Simulation summary

crystal & symmetry & method & remark & energy of mixing from TiVO4 and HfVO4 in the Pmc21 structure [meV/atom] \\
\hline
HfTiV$_2$O$_8$ & Pm & LDA & doubtful: it includes the strain energy of another functional's geometry & -1.121 \\